clean a-HfO2 surface, reaction Ru(tmm)(CO)3 → Ru(tmm)(CO)2* + CO (Ru(tmm)(CO)3 = tricarbonyl(trimethylenemethane)ruthenium), supercell area of 1.19 nm² | r²SCAN+rVV10 (remark: not checked against measurements; one patch of a glass that a learned potential made) | ΔE_rxn (separated reactants → adsorbed products): -0.61 eV | energy of the separated products relative to the separated reactants: -0.27 eV
pristine (100) surface of TiN, reaction CH3O3S* + H2 → MeSO3H + H* at a full inhibitor layer of methanesulfonic acid (bound by MeSO3H → CH3SO3* + ½ H2; 5.6 per nm²), in-plane cell area 1.78 nm², pressure of the gas 10 Pa | transition-state theory on rev-vdW-DF2//r²SCAN+rVV10 (remark: r2SCAN+rVV10 missed its lab check on layers' densities and losses) | log10(r_net / s⁻¹) per site at 150 °C, competing reactions neglected: -28.3 | log10(r_net / s⁻¹) per site at 250 °C, competing reactions neglected: -22.3 | log10(r_net / s⁻¹) per site at 350 °C, competing reactions neglected: -18.3 | log10(r_net / s⁻¹) per site at 450 °C, competing reactions neglected: -15.4
amorphous SiO2 after drying, with exposed, strained Si and a free OH coverage of 1.4 per nm², (1-ethyl-1,4-cyclohexadiene)(ethylbenzene)ruthenium adsorbed, supercell area of 1.45 nm² | r²SCAN+rVV10 (remark: a lower, reacted state exists; one patch of a glass that a learned potential made; the slab has a lower form) | change in the surface-normal dipole moment per cell on adsorption, positive if its positive end is on the vacuum side: -0.12 e Å | zero-point vibrational energy correction to E_ads: 0.04 eV
bare W(110) surface, reaction Hf(MeCp)2Me2 → C14H19Hf* + H* (by C-H scission; Hf(MeCp)2Me2 = dimethylbis(methylcyclopentadienyl)hafnium) at a full inhibitor layer of bis(dimethylamino)dimethylsilane (bound by SiMe2(NMe2)2 → SiC4H12N* + C2H6N*; 1.3 per nm²), supercell area of 1.48 nm² | r²SCAN+rVV10 (remark: the inhibitors move aside, over an unknown barrier) | d_TS(C–H), reacting atoms: 1.46 Å | d_TS(H–W), reacting atoms: 2.25 Å | d_TS(C–W), reacting atoms: 2.35 Å
bare Cu(111), reaction Ru(tmm)(CO)3 → Ru(CO)3* + tmm* (Ru(tmm)(CO)3 = tricarbonyl(trimethylenemethane)ruthenium) at a full inhibitor layer of p-toluidine (bound by toluidine → C7H8N* + ½ H2; 4.0 per nm²), 1.48 nm² cell | rev-vdW-DF2//r²SCAN+rVV10 (remark: not checked against measurements; a surface atom is drawn up, over an unknown barrier; from a constrained structure, not a true saddle; its electronic state is in doubt) | transition-state level, with the zero of energy at the separated reactants: 3.48 eV | reaction barrier from the adsorbed state: 3.84 eV | ΔE_TS, inhibited minus uninhibited surface, each at its best site: 3.49 eV